## FeI2, 2D sheet, +1.2% biaxial strain in its plane
PW91 results
E_vac − E_F: 5.07 eV

## TiSSe, 2D sheet
PBE results
E_vac − E_F: 5.45 eV

## SnCuO2, sheet, +4.5% uniaxial strain in its plane, at right angles to a shortest lattice vector, other dimensions held
PBEsol results
E_vac − E_F: 5.33 eV

## NbO2, 2D sheet
r²SCAN results
E_vac − E_F: 7.14 eV

## TaWTe4, 2D sheet
PBE results
E_vac − E_F: 4.89 eV

## ordered GeS0.25Se1.75, 2D sheet
PBE results
remark: doubtful
E_vac − E_F: 5.70 eV

## MoReS2Se2, 2D sheet, +0.75% biaxial strain in its plane
PBEsol results
remark: doubtful
E_vac − E_F: 4.09 eV

## VSn2S6, 2D sheet, +2% biaxial strain in its plane
LDA results
E_vac − E_F: 6.19 eV

## HfNbS4, 2D sheet, +2% biaxial strain in its plane
r²SCAN results
E_vac − E_F: 5.44 eV

## WReSe4, 2D sheet, +2.4% biaxial strain in its plane
r²SCAN+rVV10 results
E_vac − E_F: 5.04 eV

## NbSSe, 2D sheet
PBEsol results
remark: doubtful
E_vac − E_F: 4.92 eV

## CoTe2, 2D sheet
PBEsol results
E_vac − E_F: 4.93 eV

## GaSbTe3, 2D sheet
PBEsol results
remark: doubtful
E_vac − E_F: 4.72 eV

## Ta3MoSe8, 2D sheet
PBE results
E_vac − E_F: 4.72 eV

## NbSe2, sheet, -0.75% biaxial strain in its plane
LDA results
E_vac − E_F: 5.86 eV

## WNbTe4, 2D sheet, +2% biaxial strain in its plane
LDA results
E_vac − E_F: 5.10 eV